First-principles data

| crystal | symmetry | system | method | remark | result |
|---|---|---|---|---|---|
| Ag2RhI6 | R-3, rhombohedral | - | HSE06+D3(BJ) | - | density of states within about 0.4 eV of the Fermi level 0.713 states/eV per atom |
| PdAsS | P213, cubic | - | DFT (PBEsol) | - | density of states within about 0.4 eV of the Fermi level 0.438 states/eV per atom |
| Ru3Pt5 | P4/mmm, tetragonal | silver incorporated on the ruthenium sublattice (site 2 of 2), doped with 8.33% silver | DFT (PBEsol) | - | density of states within about 0.4 eV of the Fermi level 1.301 states/eV per atom |
| Ti3Nb3Ir2 | Pmm2, orthorhombic | - | DFT (PBEsol) | - | density of states within about 0.4 eV of the Fermi level 0.874 states/eV per atom |
| 4Hc-tantalum diselenide | P63mc, hexagonal | titanium incorporated on the tantalum sublattice (site 1 of 2), on 1 of 16 sublattice sites | rVV10 | - | density of states within about 0.4 eV of the Fermi level 0.675 states/eV per atom |
| La2Cu2O5 | Pbam, orthorhombic | gold incorporated on the copper sublattice, on 1 of 8 sublattice sites | HSE06 hybrid DFT | - | density of states within about 0.4 eV of the Fermi level 0.179 states/eV per atom |
| Y5Pd4Ga | P4/mmm, tetragonal | neutral vacancy on the gallium sublattice, 40-site supercell | SG4 | - | density of states within about 0.4 eV of the Fermi level 0.655 states/eV per atom |
| Ag4CuIn | P4/mmm, tetragonal | magnesium incorporated on the silver sublattice (13-fold site), on 1 of 16 sublattice sites | r2SCAN meta-GGA | doubtful | density of states within about 0.4 eV of the Fermi level 0.301 states/eV per atom |
| CaPd4Au8 | C2/m, monoclinic | neutral gold self-interstitial, 26-site supercell | mBEEF | - | density of states within about 0.4 eV of the Fermi level 0.374 states/eV per atom |
| Ca2In5Ga | I4/mmm, tetragonal | lead incorporated on the indium sublattice (next to 4 Ca, 2 Ga and 6 In), on 1 of 20 sublattice sites | DFT (PBEsol) | - | density of states within about 0.4 eV of the Fermi level 0.486 states/eV per atom |
| Pt5Se7Te3 | P3m1 | neutral Pt vacancy (site 2 of 5), 45-atom cell | rev-vdW-DF2 | - | density of states within about 0.4 eV of the Fermi level 0.346 states/eV per atom |
| Y3Te2S2 | P-1, triclinic | - | DFT (PBEsol) | doubtful: it relaxed to a cell whose proportions differ from the given one's by over 8% | density of states within about 0.4 eV of the Fermi level 0.253 states/eV per atom |
| CaMnRuGe2 | I-4m2, tetragonal | - | r2SCAN+rVV10 | - | density of states within about 0.4 eV of the Fermi level 0.435 states/eV per atom; spin polarisation near the Fermi level -13.71 %; largest spin moment on one atom 3.456 μB |
| TiMoReS6 | - | two-dimensional crystal | TASK | - | density of states within about 0.4 eV of the Fermi level 0.154 states/eV per atom |
| Sn4Cd2Te5S | Cmmm, orthorhombic | - | r2SCAN meta-GGA | - | density of states within about 0.4 eV of the Fermi level 0.154 states/eV per atom |
| HfZrTaSe6 | P3m1 | P substituting for Se (site 2 of 6), 1 in 24 | rVV10 | - | density of states within about 0.4 eV of the Fermi level 0.334 states/eV per atom |
| PdAu3 | Pmm2, orthorhombic | neutral vacancy on the palladium sublattice, 32-site supercell | HSE06 hybrid DFT | - | density of states within about 0.4 eV of the Fermi level 0.250 states/eV per atom |
| Mg2Zr2Zn | I4/mmm, tetragonal | - | DFT-LDA | - | density of states within about 0.4 eV of the Fermi level 0.774 states/eV per atom |
| ScRuGa5 | P4/mmm | Lu substituting for Sc, 1 in 4 | r2SCAN+SOC | - | density of states within about 0.4 eV of the Fermi level 0.344 states/eV per atom |
| Ta2MoCo9 | P-3m1 | - | DFT (PBEsol) | - | density of states within about 0.4 eV of the Fermi level 0.959 states/eV per atom; shear modulus (Hill average) 160.5 GPa; Young's modulus (Hill average) 404.4 GPa; elastic constant C11 517.4 GPa; elastic constant C12 175.7 GPa; elastic constant C13 149.4 GPa |
| NbIr | P4/mmm | Rh substituting for Nb, 12.5% Rh | DFT (PBEsol) | - | density of states within about 0.4 eV of the Fermi level 0.812 states/eV per atom |
| B3NPAs | Cm | neutral N-on-As antisite, 24-atom cell | HSE06 hybrid DFT | - | density of states within about 0.4 eV of the Fermi level 0.021 states/eV per atom |
| Mg2Pt4AlSi3 | P-4m2, tetragonal | neutral antisite platinum on the silicon sublattice (8-fold site), 40-site supercell | r2SCAN meta-GGA | - | density of states within about 0.4 eV of the Fermi level 0.327 states/eV per atom |
| hafnium indium carbide | R3m, rhombohedral | - | HSE06 hybrid DFT | - | density of states within about 0.4 eV of the Fermi level 0.219 states/eV per atom |
| CoCrFeO4 | Imma, orthorhombic | neutral vacancy on the chromium sublattice, 28-site supercell | DFT (PBEsol) | not the ground state | density of states within about 0.4 eV of the Fermi level 0.615 states/eV per atom; spin polarisation near the Fermi level -17.94 %; net spin moment of the cell 26.06 μB; largest spin moment on one atom 3.321 μB |
| Sc12TiIn3 | P4/mmm, tetragonal | neutral oxygen interstitial, 32-site supercell | r2SCAN meta-GGA | - | density of states within about 0.4 eV of the Fermi level 1.273 states/eV per atom |
| Mg2ScCu | C2/m, monoclinic | cadmium incorporated on the magnesium sublattice (12-fold site), on 1 of 16 sublattice sites | DFT (PBEsol) | - | density of states within about 0.4 eV of the Fermi level 0.674 states/eV per atom |
| PdNi2Ge2Si | P4mm, tetragonal | neutral vacancy on the germanium sublattice (next to 4 Ni, 4 Pd and 1 Si), 24-site supercell | r2SCAN meta-GGA | - | density of states within about 0.4 eV of the Fermi level 0.478 states/eV per atom |
| W2Al5 | P4/mbm, tetragonal | neutral antisite aluminum on the tungsten sublattice, 42-site supercell | HSE06 hybrid DFT | - | density of states within about 0.4 eV of the Fermi level 0.271 states/eV per atom |
| Ba4Rh2AuZn | P-6m2, hexagonal | neutral vacancy on the gold sublattice, 32-site supercell | HSE12s | - | density of states within about 0.4 eV of the Fermi level 0.627 states/eV per atom |
| ZrNbN2 | P63mc, hexagonal | neutral hydrogen interstitial, 32-site supercell | DFT (PBEsol) | - | density of states within about 0.4 eV of the Fermi level 0.347 states/eV per atom |
| TiNb10 | C2/m, monoclinic | - | DFT (PBEsol) | - | density of states within about 0.4 eV of the Fermi level 1.445 states/eV per atom; shear modulus (Hill average) 25.84 GPa; Young's modulus (Hill average) 73.87 GPa; Poisson's ratio (Hill average) 0.429; longitudinal speed of sound in a polycrystal 4.968 km/s; transverse speed of sound in a polycrystal 1.747 km/s |